We ran HSE on Ca on Al's site next to interstitial H in alpha-Al2O3 (space group R-3c) (in its lowest form at each charge) (remark: not checked against measurements) and found that its lowest eigenvalue of the elastic dipole tensor in charge state 0 (positive for lattice expansion) is 20.0 eV, its second-largest principal component of the elastic dipole tensor for charge state 0 (positive if the defect expands the lattice) is 24.1 eV and its largest eigenvalue of the defect force-dipole tensor at charge 0 (positive when the defect expands the lattice) is 27.8 eV.

When a rhenium-for-tin substitution in cassiterite (stannic oxide) (lowest formation energy configuration for each q) is calculated with HSE (remark: the supercell may bias an open shell's anisotropy; not checked against measurements), the minimum eigenvalue of the elastic dipole tensor P(q = +2), electron chemical potential at the VBM (positive for a defect that expands the host) is -9.8 eV, the second-largest principal value of the elastic dipole tensor P<sub>ij</sub> at q = +2 with the Fermi level at the valence band edge (positive sign for expansion) is -4.0 eV and the maximum eigenvalue of the elastic dipole tensor P<sub>ij</sub> for q = +2 and E<sub>F</sub> = E<sub>VBM</sub> (positive = expansive) is -3.8 eV.

We ran r²SCAN on As on Si's site next to a vacancy of Si in 4H-SiC (space group P63mc) (in its lowest form at each charge) (remark: not checked against measurements) and found that its minimum eigenvalue of the elastic dipole tensor P(q = -3), electron chemical potential at the VBM (positive for a defect that expands the host) is 6.6 eV, its second-largest principal value of the elastic dipole tensor P<sub>ij</sub> at q = -3 with the Fermi level at the valence band edge (positive sign for expansion) is 7.3 eV and its maximum eigenvalue of the elastic dipole tensor P<sub>ij</sub> for q = -3 and E<sub>F</sub> = E<sub>VBM</sub> (positive = expansive) is 16.3 eV.

When N on O's site next to Ta on Hf's site in HfO2 (space group Pca21) (in its lowest form at each charge) is calculated with DD-r2SCAN (remark: the supercell may bias an open shell's anisotropy; not checked against measurements), the minimum eigenvalue of the elastic dipole tensor P(q = -1), electron chemical potential at the VBM (positive for a defect that expands the host) is -1.3 eV, the second-largest principal value of the elastic dipole tensor P<sub>ij</sub> at q = -1 with the Fermi level at the valence band edge (positive sign for expansion) is 4.2 eV and the maximum eigenvalue of the elastic dipole tensor P<sub>ij</sub> for q = -1 and E<sub>F</sub> = E<sub>VBM</sub> (positive = expansive) is 5.8 eV.

We ran r²SCAN on an Al–Sn defect pair (AlC–SnC) in carbon (space group Fd-3m) (charge-state-specific ground-state geometry) (remark: the pair may not be bound) and found that its minimum eigenvalue of the elastic dipole tensor P(q = -1), electron chemical potential at the VBM (positive for a defect that expands the host) is 53.1 eV, its second-largest principal value of the elastic dipole tensor P<sub>ij</sub> at q = -1 with the Fermi level at the valence band edge (positive sign for expansion) is 73.6 eV and its maximum eigenvalue of the elastic dipole tensor P<sub>ij</sub> for q = -1 and E<sub>F</sub> = E<sub>VBM</sub> (positive = expansive) is 86.0 eV.